film of SiO2(001) (P41212) on orthorhombic K2S3(010); r2SCAN+rVV10 with HSE06 band edges; Ev(SiO2) - Ev(K2S3): -3.69 eV; Ec(SiO2) - Ec(K2S3): 1.50 eV
film of tetragonal Zr3GeO8(001) on rhombohedral BaGeF6(10-10); r2SCAN+rVV10 with HSE06 band edges; Ev(Zr3GeO8) - Ev(BaGeF6): 2.53 eV; Ec(Zr3GeO8) - Ec(BaGeF6): -0.31 eV